DFT results

Compound  Functional  Closest C(ads)–Ru(surf) contact [Å]  Closest O(ads)–Ru(surf) contact [Å]  Longest carbon-carbon bond length in the adsorbate [Å]  Adsorbate C–O bond length [Å]
CH3C(C)C(CH)(CH3)O/Ru(0001)  rev-vdW-DF2  2.00  2.04  1.56  1.49